Compound	Symmetry	Case	Theory	Result
zircon-type yttrium orthoarsenate	I4$_1$/amd	neutral native arsenic interstitial, supercell size: 36 atoms	DFT (PBEsol)	net μ$_{spin}$ per cell 1 Bohr magnetons; largest local magnetic moment (spin contribution) 0.083 Bohr magnetons
Al2Cu	P-3m1	(10-10) surface, 14.7 Å film	PET-OMat-S (machine-learned potential)	surface energy 1.03 J/m²